{"compound": "clinopyroxene calcium magnesium disilicate", "method": "DD-r2SCANH", "calculated band gap [eV]": 9.12}
{"compound": "Rb2Zn3S4", "space_group": "Ibam", "method": "r2SCAN+rVV10", "density [g/cm³]": 3.90, "energy above competing phases [meV/atom]": -28, "cohesive energy [eV/atom]": 3.27}
{"compound": "Ga2SeS5", "space_group": "P1", "system": "(01-1) surface plane", "method": "r2SCAN+rVV10", "remark": "perhaps lowered by a distortion", "surface energy [J/m2]": 0.37}
{"compound": "TaPd", "space_group": "P4/nmm", "method": "r2SCAN, with the LDA for the positron", "positron lifetime in the perfect crystal [ps]": 106}